Calculated properties

When a missing N atom next to Li at the Ga position in wurtzite GaN (charge +1, atom: N with 3 Ga at 1.88 to 1.90 Å and 1 Li at 1.93 Å, 1.9 Å from the defect) is calculated with DFT-r2SCAN, the ground-state partial charge on nitrogen from Bader analysis is -1.66 e and the defect-induced change in the Bader charge on nitrogen is -0.05 e.
We ran r2SCAN on r2SCAN+rVV10 geometries on an N atom (in C6H18N3Ti; bonded to 2 C and Ti; accepting an H bond from N; one of 2 alike) of the adsorbed product of the step N-Ti(NEtMe)3* + NH3 → N-Ti(NH2)(NEtMe)2* + HNEtMe (earlier: Ti(NEtMe)4 binds at N-H and loses NEtMe as HNEtMe) on fully NH-covered TiN(111), with NH on the N sites that continue the bulk lattice (coverage = 1.08/nm2) (remark: an idealized termination; the product may have lower forms; the hole is probably overscreened in this small cell) and found that its Bader charge of N with the core hole (hole charge included) is -1.17 e and its adsorbate Bader electron gain in the core-hole state (overstates charge transfer) is 0.54.